DFT results

compound; space group; case; functional; remark; result; experimental value
HfMn4P2; P42/mnm; (001) surface, 9.0 Å film; HSEsol; -; calculated band gap 0.0 eV; -
V3Al; Cmmm; (010)-oriented surface, 8.5 Å film; PET-MAD-S 1.6 (machine-learned potential); -; surface energy σ 2.1 J m⁻²; -
CsRb2Ag3BiSb; R3m; -; DFT-PBEsol; -; average electron effective mass 0.27 m_e; -
V4GeSiN2; P-6m2; (11-20)-oriented surface, 4.4 Å film; r²SCAN+D3(BJ)-ATM+SOC; doubtful: it includes the strain energy of another functional's geometry; surface energy σ 2.2 J m⁻²; -
alpha-TeVO4; -; (001)-oriented surface, 18.1 Å film; r²SCAN+rVV10; -; ionization energy 5.3 eV; -
Y2ScAu; Imm2; -; SCAN+rVV10; -; "density of states within about 0.2 eV of the Fermi energy 0.830 states/eV per atom; mean Fermi speed 3.144 10⁵ m/s"; -
La2Rh3CuAl4; P-4m2; Pt substituting for Rh (4-fold site), 1 in 12; DFT-r2SCAN; -; "cell parameter a 4.290 Å; lattice parameter c 10.27 Å; ⟨d⟩ from the doped site to its 4 NNs 2.486 Å; change in cell volume per atom 0.281 %"; -
MnNi3; I4/mmm; (100) surface, 5.2 Å film; vdW-DF2; not the ground state; magnetization M 1.3 μB/atom; -
Hf3TiSe8; P-3m1; -; r²SCAN+D3(BJ); -; "cell parameter a 3.706 Å; lattice parameter c 24.63 Å"; -
Cs4BiSbO5; Cm; -; DFT-HSE06; -; calculated band gap 3.8 eV; -
Ag2SnTiS4; Pmn21; (110)-oriented surface, 10.5 Å film; DFT-PBEsol; -; ionization energy 5.4 eV; -
Y2Pt6Si; R-3m; (0001) surface, 5.8 Å film; mBEEF; -; E_vac − EF 4.9 eV; -
MgHg4Zn3S8; P3m1; neutral Hg vacancy (site 4 of 4), 48-atom cell; DFT-PBEsol; doubtful; "net μ_spin per cell 0.182 μ_B; max. atomic spin moment ms 0.038 μ_B"; -
IrAuSn4; P4/mmm; (101)-oriented surface, 11.3 Å film; HISS; doubtful: it includes the strain energy of another functional's geometry; surface energy σ 0.6 J m⁻²; -
silver gallium telluride; I-42d; Al_Ag, 10% Al; DFT-HSE06; -; calculated max. energy gap near EF 0.817 eV; undoped AgGaTe2 (chalcopyrite, I-42d): band gap = 1.32 eV (300 K)
LiBa5Nb4O15; R-3m; neutral V_O (site 1 of 3), 25-atom cell; DFT-r2SCAN; -; density of states within about 0.4 eV of the Fermi energy 0.284 states/eV per atom; -